Simulation summary

Ta4WTiC6 [C2/m] by LDA (VWN) → density of states within about 0.4 eV of the Fermi level 0.335 states/eV per atom
C40 tantalum disilicide, -3% uniaxial deformation along [1-100] by PBEsol → density of states within about 0.2 eV of the Fermi level 0.380 states/eV per atom, energy relative to the unstrained cell 16.13 meV/atom, uniaxial stress, positive in tension -12.20 GPa
pyrochlore bismuth stannate, (001) plane strained biaxially by +4.5%, remaining dimensions unchanged by PET-OMat-S (machine-learned potential) → energy relative to the unstrained cell 55.84 meV/atom, mean in-plane stress, positive in tension 12.75 GPa
AuAgBr2 [R3m] by PBEsol (remark: doubtful) → mean distance to the nearest neighbour 2.613 Å, lattice constant c 20.37 Å
VNCl [Cmmm] by PBE → density of states within about 0.2 eV of the Fermi level 0.351 states/eV per atom, spin polarisation near the Fermi level 64.43 %, largest spin moment on one atom 0.753 μB
Y6PtNi12Au4 [Im-3m] by PBE → lattice constant a 9.137 Å
Pt3Zn3AlSn [Amm2], under 6 GPa pressure by PBE → volume 15 Å³/atom
Ba2InNbO6 [P4/mmm] by PBEsol → formation energy -2.6 eV/atom
indium oxide [Pnma] by r2SCAN (remark: doubtful: it includes the strain energy of another functional's geometry) → formation energy -1.6 eV/atom; vs measured: In2O3 (cubic, Ia-3): formation enthalpy = -925.79 kJ/mol (298.15 K)
In2GaAlS6 [R3] by PBEsol → hole mass (harmonic mean over directions) 0.640 m_e, shear modulus (Hill average) 31.90 GPa, Young's modulus (Hill average) 85.45 GPa, elastic constant C11 144.4 GPa, elastic constant C12 77.86 GPa
NbW2MoSe8 [Pmm2] by PBE+D3(BJ) → longest distance from W to its first shell of neighbours 2.543 Å
PtCo3Si4 [P4mm] by PET-OMat-S (machine-learned potential) → elastic constant C11 189.9 GPa, elastic constant C12 207.5 GPa, elastic constant C13 152.7 GPa, elastic constant C33 302.2 GPa, elastic constant C44 104.3 GPa
δ-TiCu by vdW-DF-cx → theoretical band gap 0.0 eV
ordered Hf0.2Ti0.8N [I4/m] by r2SCAN → volume 10 Å³/atom
La2FeAlO6 [R-3], ε_biax = +1.5% in the (0001) plane by PBE (remark: not the ground state) → strain normal to the (0001) plane -0.914 %
MgRuPBi [R3m] by r2SCAN (remark: doubtful: it includes the strain energy of another functional's geometry) → formation energy 0.0 eV/atom